Calculated properties

## Pt2CuIn in Pmmm
GGA-PBEsol results
bulk modulus K: 197 GPa